Simulation summary

At the DFT-LDA level, PtNiTe2 (#160) (remark: without LO-TO splitting) shows a top zone-centre optical mode of 241 cm-1.

At the GGA-PBEsol level, Zn7S4Se3 (#160) (under biaxial strain of -1.2% in the (0001) plane) shows a V/N of 20 Å^3/atom.

At the PBE+D3(BJ) level, Al2AsNO8 (#16) (remark: doubtful) shows a hole eff. mass (directional harmonic avg.) of 5.834 m_e.

According to GGA-PBE, Ge5SnN8 (#82) has a V/N of 12 Å^3/atom.

According to GGA-PBEsol, Sr2ZrTiO6 (#87) has an E_f of -3.3 eV atom⁻¹.

According to HSE06@PBE, W4S5Se3 (#6) has a calculated VBM–CBM gap of 1.4 eV.

At the DFT-LDA level, Mo3ReS8 (#44) shows a calculated VBM–CBM gap of 0.0 eV.

At the DFT-LDA level, HfSi2O6 (C222) shows a calculated VBM–CBM gap of 4.8 eV.

At the GGA-PBEsol level, MgZnSeTe (#156) shows a lowest Γ-point phonon frequency excluding acoustic modes (imaginary reported as negative) of 47.02 cm-1, an average high-frequency dielectric constant of 6.597 and an orientationally averaged refractive index in the long-wavelength limit of 2.568.

According to GGA-PBEsol, Mg2Sn3O5 (R3m) (on the lattice of Mg2Zn3O5) has a mean nearest-neighbor separation of 1.977 Å and an average Sn-site bond length (4 nearest neighbors) of 2.142 Å.

According to PET-MAD-S 1.6 (machine-learned potential), NaCd3 (#221) has a v_L (polycrystal) of 2.758 km/s, a speed of sound (shear waves, polycrystal) of 1.371 km/s and a Debye temperature Θ_D from the average sound velocity of 161.7 K.

At the GGA-PBE level, a sheet of FeBr2 (biaxial strain ε_∥ = +1%) shows a calculated VBM–CBM gap of 0.0 eV.